Calculated properties

- rhombohedral AlCu3TiSc (R3m), element: H: r2SCAN meta-GGA average binding energy of inserted H 0.31 eV